Calculated properties

Cu6FeTiSe8 (P-42m) / r²SCAN / formation energy per atom -0.47 eV per atom